Calculated properties

Within DFT (PBEsol), CdS5Sn4 [I4/mmm] (ε_biax = +1.5% in the (001) plane) is found to have an a-axis lattice constant of 4.097 Å, a c of 28.23 Å, a density ρ of 5.240 g/cm3, a mean nearest-neighbour distance of 2.676 Å, a shortest center-to-vertex distance in the Cd coordination polyhedron of 2.600 Å and a longest Cd–neighbour distance in the first coordination sphere of 2.897 Å.
Within DFT (r2SCAN), CoCuNb6 [Pm-3] is found to have an a-axis lattice constant of 5.076 Å, a density ρ of 8.634 g/cm3, a mean nearest-neighbour distance of 2.588 Å, a shortest center-to-vertex distance in the Nb coordination polyhedron of 2.505 Å and a longest Nb–neighbour distance in the first coordination sphere of 3.108 Å.
Within DFT (r2SCAN), In3Ga2Al3P8 [Cm] (+1.5% biaxial strain in the (001) plane) is found to have an a-axis lattice constant of 26.45 Å, a unit-cell parameter b of 4.034 Å, a c of 6.838 Å, a density ρ of 3.713 g/cm3, a mean nearest-neighbour distance of 2.408 Å and a shortest center-to-vertex distance in the Al coordination polyhedron of 2.357 Å.
Zn2SSe [P3m1] (-3% biaxial strain in the (0001) plane) was studied in DFT (PBE), where its a-axis lattice constant equals 3.830 Å, its c equals 6.598 Å, its density ρ equals 4.791 g/cm3, its mean nearest-neighbour distance equals 2.365 Å, its shortest center-to-vertex distance in the Zn coordination polyhedron equals 2.346 Å and its longest Zn–neighbour distance in the first coordination sphere equals 2.476 Å.
wurtzite indium arsenide (ε_biax = -2.4% in the (11-20) plane) was studied in DFT-LDA, where its a-axis lattice constant equals 4.206 Å, its c equals 6.833 Å, its density ρ equals 5.889 g/cm3, its mean nearest-neighbour distance equals 2.583 Å, its shortest center-to-vertex distance in the In coordination polyhedron equals 2.583 Å and its longest In–neighbour distance in the first coordination sphere equals 2.600 Å. Measurements on unstrained InAs (phase not stated) find a density of 5.67 g/cm³ (single crystal, 4 K). Measurements on unstrained InAs (wurtzite, P63mc) find a = 4.274 Å.
AlFe2La2Sn [Pnma] was studied in DFT (PBE), where its a-axis lattice constant equals 7.486 Å, its unit-cell parameter b equals 4.189 Å and its c equals 16.51 Å.
Within DFT (PBEsol), PtSeTe [P3m1] (ε_[11-20] = +1.2%, uniaxial) is found to have an a-axis lattice constant of 3.916 Å, a c of 4.907 Å, a density ρ of 10.15 g/cm3, a mean nearest-neighbour distance of 2.596 Å, a shortest center-to-vertex distance in the Te coordination polyhedron of 2.644 Å and a longest Te–neighbour distance in the first coordination sphere of 2.652 Å.
Within DFT (PBE), CHf3N3Zr [R3m] (ε_[0001] = +1%, uniaxial) is found to have an a-axis lattice constant of 3.232 Å, a c of 32.06 Å, a density ρ of 11.69 g/cm3, a mean nearest-neighbour distance of 2.271 Å, a shortest center-to-vertex distance in the Zr coordination polyhedron of 2.307 Å and a longest Zr–neighbour distance in the first coordination sphere of 2.365 Å.
La2Zr2O7 [Fd-3m] was studied in DFT (r2SCAN), where its a-axis lattice constant equals 10.81 Å, its density ρ equals 6.015 g/cm3, its mean nearest-neighbour distance equals 2.170 Å, its shortest center-to-vertex distance in the O coordination polyhedron equals 2.106 Å and its longest O–neighbour distance in the first coordination sphere equals 2.341 Å. Experimentally, La2Zr2O7 (Fd-3m) has a = 10.793 Å (298 K) and a density of 6.07 g/cm³ (pyrochlore, single crystal, X-ray density, X-ray diffraction).
NiPtS2 [Pmmm] was studied in DFT (PBEsol), where its a-axis lattice constant equals 3.250 Å, its unit-cell parameter b equals 3.489 Å, its c equals 5.901 Å, its density ρ equals 7.887 g/cm3, its mean nearest-neighbour distance equals 2.201 Å and its shortest center-to-vertex distance in the Ni coordination polyhedron equals 2.163 Å.
B3PtV3 [Cmcm] was studied in DFT (PBE), where its a-axis lattice constant equals 3.162 Å, its unit-cell parameter b equals 8.264 Å and its c equals 11.01 Å.
INdO [P4/nmm] (pressurized to 4 GPa) was studied in PBE+D3(BJ), where its a-axis lattice constant equals 4.014 Å, its c equals 8.097 Å, its density ρ equals 7.308 g/cm3, its mean nearest-neighbour distance equals 2.643 Å, its shortest center-to-vertex distance in the O coordination polyhedron equals 2.307 Å and its longest O–neighbour distance in the first coordination sphere equals 2.307 Å. Experiment gives INdO (PbFCl type, P4/nmm) at ambient pressure a = 4.056, c = 9.183 Å.